Calculations on a C substitutional on P in orthorhombic GaTlPAs (Pmm2) (under -0.75% of biaxial strain in the (001) plane ({001} on the underlying tetragonal axes), 12.5% C) with GGA-PBEsol yield a computed gap between filled and empty levels of 0.000 eV. Calculations on a P substitutional on S in orthorhombic MnCs2S2 (Ibam) (25% P) with HSE yield a computed gap between filled and empty levels of 0.511 eV, a net spin moment of the cell of 9 μB and a largest spin moment on one atom of 4.247 μB. With DFT-LDA, we obtain for a Sc substitutional on Zr in trigonal SnZrHfSe6 (P3m1) (1 in 4) a computed gap between filled and empty levels of 0.000 eV. With GGA-PBE, we obtain for a Bi substitutional on Sn in hexagonal SnMoS4 (P-6m2) (1 in 4) a computed gap between filled and empty levels of 0.000 eV. Calculations on a neutral P self-interstitial in trigonal AlGa5P3Sb3 (P3m1) (36-atom cell) with GGA-PBEsol yield a computed gap between filled and empty levels of 0.000 eV. Calculations on a Ge substitutional on N (site 3 of 3) in orthorhombic AlSc4N5 (Immm) (10% Ge) with GGA-PBEsol yield a computed gap between filled and empty levels of 0.000 eV. Calculations on a Sn substitutional on Sb in trigonal Ga3PAsSb (P3m1) (1 in 4) with DFT-LDA yield a computed gap between filled and empty levels of 0.000 eV. With HSE, we obtain for a neutral vacant Pb site in a sheet of PbGeS3 (20-atom cell) a computed gap between filled and empty levels of 1.693 eV. With GGA-PBE, we obtain for an As substitutional on S (next to 3 W) in hexagonal MoWS4 (P-6m2) (under -3% of biaxial strain in the (0001) plane, 25% As) a computed gap between filled and empty levels of 0.000 eV. Calculations on As substituting for Te in Ga2TeSe (P-6m2) (1 in 8) with PBE+D3(BJ) (remark: doubtful: the moment doesn't fit the electron count, so bands are partly filled on this k-mesh) yield a computed gap between filled and empty levels of 0.000 eV. With r²SCAN, we obtain for a C substitutional on N in cubic Ba3NBi (Pm-3m) (25% C) (remark: doubtful: the moment doesn't fit the electron count, so bands are partly filled on this k-mesh) a computed gap between filled and empty levels of 0.000 eV. With GGA-PBEsol, we obtain for tetragonal Pb3SSe2 (I4/mmm) a computed gap between filled and empty levels of 0.151 eV. With DFT-LDA, we obtain for a Sb substitutional on Te (next to 3 Cd and 1 Zn) in trigonal ZnCdSeTe (P3m1) (12.5% Sb) (remark: doubtful: the moment doesn't fit the electron count, so bands are partly filled on this k-mesh) a computed gap between filled and empty levels of 0.000 eV. With GGA-PBEsol, we obtain for tetragonal In2CuAgTe4 (I-4) a computed gap between filled and empty levels of 0.000 eV. With GGA-PBE, we obtain for a Te substitutional on Sb in wurtzite gallium antimonide (P6_3mc) (5.56% Te) a computed gap between filled and empty levels of 0.000 eV. With PBE0, we obtain for N substituting for C (site 1 of 2) in HfC (P63mc) (6.25% N) a computed gap between filled and empty levels of 0.000 eV.